DFT results

Q: What does DD-RSH-CAM give for vanadium (V, which isn't a vacancy) on Mg's site in MgZnSe2 (P-4m2) (an ordered alloy) (remark: this method missed its lab check)?
A: The maximum stable charge state, q_max is 1 e and the lowest stable charge state is 0.00 e.

Task: estimate the HSE06 result for the Pt_In defect in ordered In0.25Al0.75P (P-43m) (chemically ordered alloy) (remark: a charge may not be stable).
Answer: maximum stable charge state, q_max 2 e

Task: estimate the DD-RSH-CAM result for Ge on Zn's site in MgZn3Se4 (P-43m) (an ordered alloy).
Answer: maximum stable charge state, q_max 2 e and lowest stable charge state 0.00 e

Task: estimate the DD-RSH-CAM result for the Fe_Ga defect in ordered Ga0.875Al0.125As (F-43m) (ordered alloy, 24g site, 4 As neighbours at a mean 2.46 Å) (remark: this method missed its lab check).
Answer: maximum stable charge state, q_max 0.00 e and lowest stable charge state -1 e

Task: estimate the r2SCAN with HSE06 band edges result for the Li_In defect in wurtzite InN (P6_3mc) (remark: this method missed its lab check).
Answer: maximum stable charge state, q_max 2 e and lowest stable charge state 0.00 e

Q: What does DD-RSH-CAM give for Bi on W's site in WO3 (P21/c) (remark: a further charge may be stable; this method missed its lab check)?
A: The maximum stable charge state, q_max is 3 e and the lowest stable charge state is -3 e.

Q: What does DD-RSH-CAM give for Er on Mg's site in MgZn7Se8 (F-43m) (an ordered alloy) (remark: this method missed its lab check)?
A: The maximum stable charge state, q_max is 1 e and the lowest stable charge state is 0.00 e.

Q: What does DD-RSH-CAM give for Pb on In's site in InAl3As4 (P-43m) (an ordered alloy) (remark: this method missed its lab check)?
A: The maximum stable charge state, q_max is 1 e and the lowest stable charge state is -1 e.

Q: What does HSE06 give for the B_Ga defect in alpha-GaN?
A: The maximum stable charge state, q_max is 1 e and the lowest stable charge state is 0.00 e.

Q: What does r2SCAN with HSE06 band edges give for Pt on Ti's site in tetragonal BaTiO3 (P4mm) (remark: the perfect host is probably unstable at 0 K)?
A: The maximum stable charge state, q_max is 3 e and the lowest stable charge state is -2 e.

Task: estimate the r2SCAN with HSE06 band edges result for the Pb_B defect in BN (F-43m) (remark: a further charge may be stable; this method missed its lab check).
Answer: maximum stable charge state, q_max 1 e and lowest stable charge state 0.00 e

Task: estimate the HSE06 result for P on S's site in stibnite Sb2S3 (Pnma) (on the 4c site with 3 Sb neighbours at a mean 2.72 Å) (remark: a further charge may be stable; not checked against measurements).
Answer: maximum stable charge state, q_max 5 e and lowest stable charge state -1 e

Task: estimate the r2SCAN with HSE06 band edges result for the Ar_i defect in ordered Ga0.75Al0.25P (P-43m) (chemically ordered alloy) (remark: the carriers may be the host's own; a lower state may be missing).
Answer: maximum stable charge state, q_max 2 e and lowest stable charge state 0.00 e

Q: What does HSE06 give for the C_Se defect in clausthalite (PbSe) (remark: a further charge may be stable; this method missed its lab check)?
A: The maximum stable charge state, q_max is 0.00 e and the lowest stable charge state is -2 e.

Task: estimate the r2SCAN with HSE06 band edges result for interstitial N in PbZrO3 (Pbam) (remark: a lower state may be missing; a further charge may be stable).
Answer: maximum stable charge state, q_max 5 e

Task: estimate the r2SCAN with HSE06 band edges result for the Zr_Zn defect in ordered inverse spinel Zn2SnO4 (P4_122) (4a site, CN = 6 (O), d_avg = 2.13 Å) (remark: a further charge may be stable).
Answer: maximum stable charge state, q_max 2 e and lowest stable charge state 0.00 e